Au8 Ta1 W1 [Cmmm]
functional: HSE06
computed band gap: 0.00 eV

Cu2 Li1 S4 Sb1 [I-42m]
functional: HSE12
lowest optical phonon at the zone centre (negative if imaginary): 77.48 cm⁻¹

Ag1 Al1 Te2 [I-42d], ε_biax = +1.6% in the (110) plane
functional: MACE-MPA-0+D3(BJ) (machine-learned potential)
energy relative to the unstrained cell: 3.259 meV/atom
mean in-plane stress, positive in tension: 1.077 GPa

TiNiSi [P4/nmm], on the lattice of ZrNiSi
functional: r2SCAN
resistivity times mean free path, ρλ (along c): 39.84 10⁻¹⁶ Ω m²

AgCuZnTiSe4 [I-4]
functional: GW (G₀W₀@HSE06)
computed band gap: 1.67 eV

Al4 B2 Hf3 [R32]
functional: HISS
density of states within about 0.4 eV of the Fermi level: 0.099 states/eV per atom
highest zone-centre vibration of the computed cell: 639.7 cm⁻¹

Zr3Pb [Cmcm]
functional: r2SCAN
density of states within about 0.2 eV of the Fermi level: 0.726 states/eV per atom
shear modulus (Hill average): 36.01 GPa
Young's modulus (Hill average): 96.62 GPa
Poisson's ratio (Hill average): 0.342
longitudinal speed of sound in a polycrystal: 4.139 km/s
transverse speed of sound in a polycrystal: 2.030 km/s

BaSrNb2O6 [Fm-3m]
functional: MACE-MPA-0 (machine-learned potential)
shear modulus (Hill average): 72.62 GPa
Young's modulus (Hill average): 189.6 GPa
highest zone-centre vibration of the computed cell: 657.1 cm⁻¹
Poisson's ratio (Hill average): 0.305
longitudinal speed of sound in a polycrystal: 6.553 km/s
transverse speed of sound in a polycrystal: 3.468 km/s

BeSn2ZnTe4 [C2/m]
functional: HSE06
computed band gap: 0.00 eV

C2 Ti1 W1 [R-3m]
functional: HSE06
volume: 10.0 Å³/atom

K2AuCuS2 [C2/m]
functional: DD-RSH-CAM
computed band gap: 3.48 eV

KNaMg2Ge4O10F2 [C2/m]
functional: r2SCAN
density: 3.708 g/cm³
mean distance to the nearest neighbour: 1.873 Å
lattice constant a: 5.481 Å
lattice constant b: 9.368 Å
lattice constant c: 10.67 Å
β of the conventional cell: 101.6 °

Pt1 S1 Se1 [P-3m1]
functional: optB88-vdW
remark: doubtful: it includes the strain energy of another functional's geometry
energy of formation: -0.41 eV/atom

ordered ZnS0.75Te0.25 [Amm2]
functional: HSE06
computed smallest direct gap: 1.669 eV

Cd2 Mg1 S3 [P6_3mc]
functional: PET-OMat-S (machine-learned potential)
remark: without LO-TO splitting
top optical phonon: 362 cm-1

Be5 Ti1 [P6/mmm], using the Be5Hf cell parameters
functional: LDA+SOC
density of states within about 0.2 eV of the Fermi level: 0.348 states/eV per atom

Ag7 In1 [Fm-3m]
functional: revTPSS
density of states within about 0.2 eV of the Fermi level: 0.203 states/eV per atom

2H-GaS, [1-100], [0001] shear strain component = +1.2%
functional: HSE06+D3
computed smallest direct gap: 2.816 eV
energy relative to the unstrained cell: 0.058 meV/atom
shear stress: 0.071 GPa
experiment: unstrained GaS (hexagonal layered, P63/mmc): smallest direct gap 3.1 eV

Cl6 Rb2 S1 [Fm-3m], using the Rb2SeCl6 cell parameters
functional: PBEsol
static permittivity: 8.8

delafossite CuInO2 [R-3m], +0.5% uniaxial strain along [0001]
functional: optB86b-vdW
computed band gap: 0.40 eV

As1 Ga4 N1 P2 [I-42m]
functional: r2SCANh
volume: 18.0 Å³/atom

Cr1 Pb4 [Im-3m]
functional: GAM
remark: not the ground state
density of states within about 0.2 eV of the Fermi level: 0.697 states/eV per atom
spin polarisation near the Fermi level: 26.17 %
largest spin moment on one atom: 3.858 μB

C1 Ga1 Ti3 [Cmcm]
functional: HSE06
bulk modulus: 164 GPa

Ti2CuAg3 [P-6m2], +0.75% biaxial strain in the (11-20) plane
functional: EAM (force field)
volume: 17.1 Å³/atom

fluorite-type SrCl2 [Fm-3m], [110] axis strained by -2.4%, remaining dimensions unchanged
functional: HSE06+D3
mean distance to the nearest neighbour: 2.980 Å
shortest distance from Cl to its first shell of neighbours: 2.980 Å
longest distance from Cl to its first shell of neighbours: 3.010 Å

Ag2 Sn1 Te3 [Cmc2_1]
functional: r2SCAN
energy of formation: -0.15 eV/atom

Hf1 O7 Si2 V1 [C2], under an applied pressure of 3 GPa
functional: PET-OMat-S (machine-learned potential)
lowest optical phonon at the zone centre (negative if imaginary): 131.3 cm⁻¹

InZnF3 [Pm-3m]
functional: LDA
energy of formation: -2.16 eV/atom

Ni1 Pd1 Sb1 [F-43m]
functional: PBEsol+DMFT
largest lasting moment of a d shell in the paramagnet: 0.087 μB
largest instantaneous moment of a d shell: 0.969 μB
mass enhancement of the quasiparticles: 1.266

Mo2 Nb1 Ta3 W2 [Pmm2]
functional: r2SCAN
volume: 16.7 Å³/atom

Al1 B3 N4 [P-4m2], ε_biax = +2.4% in the (001) plane
functional: GFN1-xTB (tight binding)
volume: 7.4 Å³/atom

Au1 In4 Sb5 [I-4]
functional: PET-MAD-S 1.6 (machine-learned potential)
remark: without LO-TO splitting
top optical phonon: 172 cm-1